First-principles data

| Crystal | Symmetry | Case | Functional | Remark | Result |
|---|---|---|---|---|---|
| zinc-blende ZnS | No. 216 | Hᵢ diffusion, path: the lowest for long-range travel, charge -1 | HSE06 hybrid DFT | not checked against measurements | migration barrier 1.09 eV; migration volume (positive if pressure raises the barrier) 0.3 Å³; slope of the migration barrier with tensile biaxial strain in the (001) plane (minimum over orientations) -77 meV/%; slope of the migration barrier with tensile biaxial strain in the (001) plane (maximum over orientations) 37 meV/%; slope of the migration barrier with tensile strain under uniaxial stress along [110] (minimum over orientations) -108 meV/%; slope of the migration barrier with tensile strain under uniaxial stress along [110] (maximum over orientations) 30 meV/% |
| C | Fd-3m | Ar migration by the interstitial mechanism, path: the lowest for long-range travel, charge 0 | HSE06 hybrid DFT | - | migration barrier 2.74 eV |
| TiN | No. 225 | Cuᵢ diffusion | optB86b-vdW on r2SCAN geometries | not checked against measurements | migration barrier (in all three dimensions) 1.18 eV; solution energy at the highest saddle (against bulk Cu) 8.81 eV |
| Ta₂C | No. 164 | vacancy-mediated Mo diffusion, on Ta's site, paired with a vacancy of Ta | HSE06 on r2SCAN geometries | not checked against measurements; a hybrid on so coarse a k-mesh is unreliable in a metal; activation energies built on it missed their lab check | migration barrier (within the (001) plane) 3.52 eV; top of the highest hop in which the guest moves (above the lowest guest-vacancy pair) 3.52 eV |
| rutile GeO₂ | No. 136 | Ge-vacancy-assisted migration of Ge-site Si, path: the lowest for long-range travel along one line, charge -4 | r2SCAN meta-GGA | not checked against measurements | migration barrier 2.79 eV |
| diffusion of the interstitial C along the Σ5 (210)[001] symmetric tilt grain boundary in L12 Al3Sc | - | - | r2SCAN meta-GGA | not checked against measurements | migration barrier (along [001]) 1.07 eV; migration barrier (along [1-20]) 1.32 eV; migration barrier in the easiest direction minus the bulk's -0.91 eV; migration barrier in the easiest direction minus the bulk's, plus the segregation energy -1.30 eV |
| Ir | No. 225 | Ir vacancy (Vac_Ir) diffusion, self-diffusion | RPBE on r2SCAN geometries | not checked against measurements | migration barrier (in all three dimensions) 2.44 eV |
| diffusion of the Ti self-interstitial along the coincidence interface of C54 TiSi2(001) with Ru(0001) | - | matched at 1:3 surface cells, rotated by 29.9°, Ru strained by 2% and 1.4%, with a the shortest axis and c the longest | DFT (PBEsol) | the same calculation in r2SCAN missed its lab check; an idealized interface; metastable, as the host can rebuild around the defect; the defect's lowest form includes an antisite, and might come apart; a path might leave an antisite behind | migration barrier (along [110]) 1.84 eV; migration barrier (in the plane, perpendicular to [110]) 1.84 eV; migration barrier in the easiest direction minus the bulk's 0.75 eV; migration barrier in the easiest direction minus the bulk's, plus the segregation energy 0.26 eV |
| Al₃Hf | No. 139 | V_Al–V_Hf complex, D022 structure | DFT (PBEsol) | the same calculation in r2SCAN missed its lab check on diffusion in compounds; a lower path may exist | migration barrier (along c) 2.18 eV; activation energy of diffusion, formation plus migration (along c, stoichiometric crystal at 300 °C) 6.04 eV |
| single Al adatom on the fcc Al (331) surface | - | in a larger cell of 135 sites, ideal cut | RPBE | the same calculation in r2SCAN missed its lab check | migration barrier (along [-110]) 0.38 eV |
| monoclinic HfO₂ | - | Pdᵢ diffusion, path: the lowest for long-range travel within one plane, charge +2 | r2SCAN meta-GGA | not checked against measurements | migration barrier 3.71 eV; migration volume (positive if pressure raises the barrier) 13.7 Å³; slope of the migration barrier with tensile biaxial strain in the (001) plane 172 meV/%; slope of the migration barrier with tensile strain under uniaxial stress along [100] -41 meV/% |
| single Cu atom adsorbed on the (201̄) surface (Al/Cu termination) of C2/m-structured CuAl | - | ideal cut, cell with β = 125° | RPBE | the same calculation in r2SCAN missed its lab check on pure metals' adatoms; a lower path may exist; a lower form of the defect may exist; another, rearranged cut of this plane is lower; this ideal face wouldn't be stable in equilibrium | migration barrier (across [0-10]) 1.27 eV |
| Ti₂N | No. 136 | vacancy-mediated Co diffusion, on Ti's site, paired with a vacancy of Ti | optB86b-vdW on r2SCAN geometries | not checked against measurements; activation energies built on it missed their lab check | migration barrier (in all three dimensions) 2.28 eV; top of the highest hop in which the guest moves (above the lowest guest-vacancy pair) 1.95 eV |
| diffusion of the Sc vacancy along the metastable form of the coincidence interface of Al3Sc(111) with N-terminated wurtzite AlN(000-1) | - | matched at 4:13 surface cells, rotated by 13.9°, AlN strained by 3.2% and 3.2% | r2SCAN meta-GGA | this method missed its lab check; an idealized interface; the clean interface may be only metastable | migration barrier (along [10-1]) 2.24 eV; migration barrier (along [-12-1]) 2.61 eV; migration barrier in the easiest direction minus the bulk's -1.64 eV; migration barrier in the easiest direction minus the bulk's, plus the segregation energy -2.88 eV |
| α-Ti | P63/mmc | Re migration by the vacancy mechanism, path: the lowest for long-range travel within one plane, on Ti's site, paired with a vacancy of Ti | DFT (PBEsol) | - | migration barrier 0.76 eV |
| W | No. 229 | vacancy-mediated Ti diffusion, on W's site, paired with a vacancy of W | r2SCAN meta-GGA | not checked against measurements | migration barrier (in all three dimensions) 1.93 eV; top of the highest hop in which the guest moves (above the lowest guest-vacancy pair) 1.37 eV; solute-vacancy binding energy (positive if they attract) -0.08 eV |
| Ag | - | Ag-vacancy-assisted migration of Ag-site Cu, path: the lowest for long-range travel | DFT (PBEsol) | - | migration barrier 0.71 eV |
| bixbyite In₂O₃ | No. 206 | O-vacancy-assisted migration of O-site N, path: the lowest for long-range travel, charge +1 | HSE06 hybrid DFT | not checked against measurements | migration barrier 1.62 eV |
| GaN | - | Agᵢ diffusion, path: the lowest for long-range travel within one plane, charge +1 | DFT (PBEsol) | not checked against measurements | migration barrier 0.26 eV |
| Al vacancy on Al/Cu-terminated D513 Cu2Al3(10-10) | - | ideal cut, lowest-energy termination | r2SCAN meta-GGA | this method missed its lab check on pure metals' adatoms; its lowest form is Cu vacancy plus Cu on Al's site; a lower form of the defect may exist; this ideal face wouldn't be stable in equilibrium | migration barrier (along [010]) 1.26 eV; activation energy of diffusion, formation plus migration (along [010], stoichiometric crystal at 300 °C) 1.68 eV; migration barrier counted from the lowest metastable state on its path (along [010]) 0.67 eV; migration barrier (across [010]) 2.04 eV; activation energy of diffusion, formation plus migration (across [010], stoichiometric crystal at 300 °C) 2.46 eV; migration barrier counted from the lowest metastable state on its path (across [010]) 1.45 eV |
| NiSi | No. 62 | Vac_Ni | r2SCAN meta-GGA | this method missed its lab check on diffusion in compounds; a lower path may exist | migration barrier (along a) 2.54 eV; activation energy of diffusion, formation plus migration (along a, stoichiometric crystal at 300 °C) 3.88 eV; migration barrier (along b) 2.11 eV; activation energy of diffusion, formation plus migration (along b, stoichiometric crystal at 300 °C) 3.46 eV; migration barrier (along c) 2.54 eV; activation energy of diffusion, formation plus migration (along c, stoichiometric crystal at 300 °C) 3.88 eV |
| bromellite (BeO) | - | Be-vacancy-assisted migration of Be-site Cu, path: the lowest for long-range travel within one plane, charge -2 | DFT (PBEsol) | not checked against measurements | migration barrier 1.84 eV |
| TiAlN₂ | No. 141 | Cuᵢ diffusion, an ordered alloy | HSE06 on r2SCAN geometries | not checked against measurements; a hybrid on so coarse a k-mesh is unreliable in a metal | migration barrier (in all three dimensions) 1.01 eV |
| Ta₂N | No. 162 | Coᵢ diffusion | HSE06 on r2SCAN geometries | not checked against measurements; a hybrid on so coarse a k-mesh is unreliable in a metal | migration barrier (within the (001) plane) 1.65 eV |
| Al₃Ir | No. 194 | Irᵢ | DFT (PBEsol) | the same calculation in r2SCAN missed its lab check on diffusion in compounds; a lower path may exist; may depend on the cell's size; may not be converged with the cell's size; the crystal distorts easily, so it may depend on the cell | migration barrier (in the basal plane) 1.01 eV; migration barrier (along c) 2.04 eV; migration barrier counted from the lowest metastable state on its path (along c) 1.60 eV |
| MoSi₂ | No. 139 | Liᵢ diffusion | RPBE on r2SCAN geometries | not checked against measurements | migration barrier (within the (001) plane) 1.85 eV; migration barrier (in all three dimensions) 2.84 eV |
| NbC | Fm-3m | Cu migration by the interstitial mechanism | PBEsol on r2SCAN geometries | not checked against measurements; the ideal crystal is unstable in this method | migration barrier (in all three dimensions) 2.46 eV; solution energy at the highest saddle (against bulk Cu) 7.98 eV |
| NiAl | No. 221 | vacancy-mediated Cu diffusion, on Al's site, paired with a vacancy of Al | r2SCAN meta-GGA | not checked against measurements; activation energies built on it missed their lab check | migration barrier (in all three dimensions) 2.43 eV; top of the highest hop in which the guest moves (above the lowest guest-vacancy pair) 2.43 eV |
| V_Si on Si-terminated C40-VSi₂(101̄2) | - | ideal cut, lowest-energy termination | DFT (PBEsol) | the same calculation in r2SCAN missed its lab check on pure metals' adatoms; uses lower magnetic states in which it wasn't relaxed; this ideal face wouldn't be stable in equilibrium | migration barrier (along [010]) 0.63 eV; activation energy of diffusion, formation plus migration (along [010], stoichiometric crystal at 300 °C) 1.45 eV; migration barrier (across [010]) 1.49 eV; activation energy of diffusion, formation plus migration (across [010], stoichiometric crystal at 300 °C) 2.30 eV |
| RhAl | No. 221 | complex of one Rh atom on an Al site and one Al vacancy | r2SCAN meta-GGA | this method missed its lab check on diffusion in compounds | migration barrier 2.05 eV; activation energy of diffusion, formation plus migration (stoichiometric crystal at 300 °C) 5.66 eV |
| RuTi | No. 221 | vacancy-mediated Co diffusion, on Ti's site, paired with a vacancy of Ti | optB86b-vdW on r2SCAN geometries | not checked against measurements; an upper bound; activation energies built on it missed their lab check | migration barrier (in all three dimensions) 2.68 eV; top of the highest hop in which the guest moves (above the lowest guest-vacancy pair) 2.33 eV |
| Ta | Im-3m | Co migration by the interstitial mechanism | r2SCAN meta-GGA | not checked against measurements; activation energies built on it missed their lab check | migration barrier (in all three dimensions) 0.04 eV |